Within GGA-PBEsol, the band of the Si-O stretch of OH bonded to Si (3 modes per cell) at the reacting site before the step O-H* + O-Hf(OH)3* → (O)2Hf(OH)2* + H2O (earlier: HfCl4 binds at O-H and loses Cl as HCl, then H2O replaces the grafted group's Cl with OH, releasing HCl (three times)) on amorphous SiO2 slab bearing 4.1 OH per square nanometer of surface (cell area 1.5 nm²) (remark: not checked against measurements; one small patch, and a learned potential made the glass; rough, from few k-points) is found to have an IR band intensity per simulation cell (sum over both field directions parallel to the surface) of 450 km/mol.